DFT results

HSE run on CsHO (Pnma), (110) surface, 9.2 Å film finished: ionisation energy = 4.8 eV
WC run on Ba2GaSnAs (P21/m, monoclinic), (010) surface, 4.6 Å slab finished: ionisation energy = 3.2 eV
r²SCAN run on SnZnTe2, neutral Te vacancy (next to 3 Sn) in a sheet, 36-atom cell (remark: doubtful) finished: ionisation energy = 5.6 eV
HSE run on CaMnF6 (C2/m, monoclinic), (100) surface, 11.7 Å slab finished: ionisation energy = 10.6 eV
r2SCAN+rVV10 run on BaBi2O6 (P-31m, trigonal), (10-11) surface, 7.4 Å slab finished: ionisation energy = 6.7 eV
rVV10 run on CaTlBr3 (P21/m), sheet, 1 layer finished: ionisation energy = 6.5 eV
GGA-PBEsol run on RbAgI2 (I-4m2, tetragonal), (100) surface, 6.7 Å slab (remark: doubtful: the cell's symmetry or starting geometry may have kept it from a lower structure) finished: ionisation energy = 4.6 eV
optPBE-vdW run on In3PSb2 (Cm), (010) surface, 20.1 Å film finished: ionisation energy = 4.7 eV
r²SCAN run on ZrP2O6F2, nanosheet finished: ionisation energy = 8.3 eV
DFT-LDA run on Ga3As2Sb (Cmc21), (110) surface, 8.1 Å film finished: ionisation energy = 5.1 eV
HSE12 run on LaPbO2Cl (P21/m, monoclinic), (001) surface, 15.8 Å slab finished: ionisation energy = 6.0 eV
mTASK run on ordered GaP0.6As0.4 (Imm2, orthorhombic), (100) surface, 7.8 Å slab finished: ionisation energy = 5.4 eV
HISS+SOC run on CaPtH4 (Immm), (100) surface, 5.8 Å film finished: ionisation energy = 5.7 eV
HSE run on KAgSe (P4/nmm, tetragonal), (100) surface, 17.8 Å slab finished: ionisation energy = 4.1 eV
rev-vdW-DF2 run on Li2SrAg2P2 (R-3m, rhombohedral), (10-11) surface, 7.4 Å slab finished: ionisation energy = 3.6 eV
GGA-PBEsol run on SrGaAlSe4 (P4/nbm, tetragonal), (101) surface, 12.0 Å slab finished: ionisation energy = 5.8 eV